Calculated properties

CdMgZn4Se6 in P3m1 by SevenNet-0 (machine-learned potential) → single-crystal elastic constant C44 14.98 GPa, highest Γ-point phonon frequency of the simulation cell 279.9 1/cm, ΔH_mix relative to CdZn₅Se₆ (P3m1) and CdMg₅Se₆ (P3m1) 5.439 meV/atom
LuRbOS in R3m, rhombohedral by MACE-MPA-0 (machine-learned potential) → single-crystal elastic constant C44 28.59 GPa